Calculated properties

According to CHGNet 0.3.0 (machine-learned potential), CsNiCl3-type cesium cadmium bromide ([11-20]–[1-100] shear strain: +5.4%) has an E_strain of 1.241 meV/atom and a shear stress component of 0.211 GPa.
According to DFT (PBEsol), tetragonal ScCoO3 [P4mm, #99] (pressurized to 3 GPa) has a cell length a of 3.389 Å, a c of 4.619 Å, a density ρ of 4.755 g/cc, an average nearest-neighbor distance of 1.890 Å and a d_min(Co–any atom) of 1.823 Å.
At the SevenNet-l3i5 (machine-learned potential) level, cubic PtAg3 [Pm-3m, #221] (+1.5% biaxial strain parallel to (001)) shows a wavenumber of the lowest-lying optical phonon at the Brillouin zone centre (negative if imaginary) of 102.4 cm-1.
At the DFT (PBE) level, R8 silicon [R-3, #148] (-2% biaxial strain parallel to (0001)) (remark: without LO-TO splitting) shows an ω_max(Γ) of 494 cm-1. Experimentally, unstrained Si (diamond, Fd-3m) has a highest zone-centre phonon of 520.2 cm⁻¹ (single crystal, 298 K, Raman scattering).
At the GFN1-xTB (tight binding) level, trigonal Ga3P2As [P3m1, #156] shows an average volume per atom of 23.0 Å³/atom.
According to optB88-vdW, rhombohedral Sn4GeSeTe4 [R3m, #160] has a calculated direct gap E_g,dir of 0.210 eV.
At the DFT (PBE) level, rhombohedral PbMg3S4 [R3m, #160] (same cell size and shape as PbCd3S4) shows a calculated direct gap E_g,dir of 1.831 eV.
According to MACE-MPA-0 (machine-learned potential), tetragonal Fe2Ni3Zn [P4/mmm, #123] has a ΔE_f of -0.10 eV atom⁻¹.
According to PET-OMat-S (machine-learned potential), monoclinic PdPt2Co3O6 [C2/m, #12] has an average volume per atom of 10.5 Å³/atom.
According to Stillinger-Weber (force field), rhombohedral ordered ZnS0.6Se0.4 [R3m, #160] (pressurized to 3 GPa) has an average volume per atom of 20.4 Å³/atom.
At the DFT (PBEsol) level, rhombohedral LiCu3O2 [R-3m, #166] shows a bulk modulus K of 96 GPa.
According to DFT (r2SCAN), cubic FeNi [Pm-3m, #221] has a magnetic moment of 1.90 μB per atom. Experimentally, Fe0.5Ni0.5 (alloy, Fm-3m) has a saturation moment per atom of 1.56 μB (single crystal, 300 K, disordered, volume magnetization).
According to DFT (PBE), SrPbTi2O6 [Pmm2] (remark: doubtful) has a hole eff. mass (directional harmonic avg.) of 1.450 m_e.
At the MACE-MPA-0 (machine-learned potential) level, monoclinic EuCaMn4P4 [P2/m, #10] (+1.6% biaxial strain parallel to (001)) shows an average volume per atom of 17.4 Å³/atom.
According to DFT (PBEsol), trigonal GaB2N2P [P3m1, #156] has a ΔE_f of -0.37 eV atom⁻¹.
At the DFT (PBE) level, tetragonal lithium titanium silicate [P4/nmm, #129] (+0.75% biaxial strain parallel to (001)) shows an average volume per atom of 10.6 Å³/atom.